{"compound": "cristobalite-type BPO4", "space_group": "I-4", "system": "Si_B, 1 out of 5", "method": "PBE", "ΔE_sub [eV]": 3.41}
{"compound": "ordered Ga0.5Al0.5N", "space_group": "Cm", "system": "Si_Ga (site 1 of 3), 1 out of 9", "method": "MACE-MPA-0 (machine-learned potential)", "ΔE_sub [eV]": -1.21}
{"compound": "Ti2CSn MAX phase", "system": "Nb_Ti, +1.6% biaxial strain in the (0001) plane (indexed on the ordered cell), 1 in 16", "method": "PBEsol", "remark": "doubtful", "ΔE_sub [eV]": 0.48}
{"compound": "VWS4", "space_group": "P-6m2", "system": "Ga_V, 1 out of 4", "method": "PBE+D3(BJ)", "ΔE_sub [eV]": 3.65}
{"compound": "Na3OCl", "space_group": "Pm-3m", "system": "Se_Cl, 1 out of 8", "method": "PBE+D3", "remark": "doubtful: it includes the strain energy of another functional's geometry", "ΔE_sub [eV]": 2.57}
{"compound": "SnZrSr2O6", "space_group": "I4/m", "system": "Pb_Sr, 1 out of 6", "method": "PET-OMat-S+D3(BJ) (machine-learned potential)", "ΔE_sub [eV]": 4.22}
{"compound": "KNbSe2", "space_group": "P63/mmc", "system": "As substituting for Se, under -2% of biaxial strain in the (0001) plane, 1 in 16", "method": "PET-OMAD-S (machine-learned potential)", "ΔE_sub [eV]": 1.17}
{"compound": "Se", "space_group": "P3121", "system": "I substituting for Se, 1 in 27", "method": "PET-OMat-S+D3(BJ) (machine-learned potential)", "ΔE_sub [eV]": 0.20}
{"compound": "ordered Sn0.25Si0.75O2", "space_group": "Immm", "system": "Al_Si (6-fold site), 1 out of 12", "method": "MACE-MPA-0 (machine-learned potential)", "ΔE_sub [eV]": -0.68}
{"compound": "InN", "system": "O_N, 1 out of 18", "method": "LDA", "remark": "doubtful: it includes the strain energy of another functional's geometry", "ΔE_sub [eV]": -2.19}
{"compound": "zinc-blende GaP", "space_group": "F-43m", "system": "Si substituting for P, 1 in 16", "method": "WC", "remark": "doubtful: it includes the strain energy of another functional's geometry", "ΔE_sub [eV]": 1.72}
{"compound": "Bi2Sb4Te9", "space_group": "P1", "system": "As_Te (site 3 of 9), 1 out of 18", "method": "PBE+D3(BJ)", "ΔE_sub [eV]": 0.78}
{"compound": "Ta2Hf2CN3", "space_group": "P-6m2", "system": "Zr substituting for Hf, 1 in 8", "method": "PBE", "ΔE_sub [eV]": -0.02}
{"compound": "ordered Ga1.5Al0.5O3", "space_group": "Cm", "system": "Si_Ga (site 3 of 3), 1 out of 9", "method": "PBEsol", "ΔE_sub [eV]": -0.59}
{"compound": "Al3P2As", "space_group": "P1", "system": "Ge_As (site 1 of 2), 1 out of 4", "method": "RPBE", "remark": "doubtful: it includes the strain energy of another functional's geometry", "ΔE_sub [eV]": 1.93}
{"compound": "AlLaCaO4", "space_group": "I4mm", "system": "Ge_Al, 1 out of 5", "method": "PBEsol", "ΔE_sub [eV]": 5.43}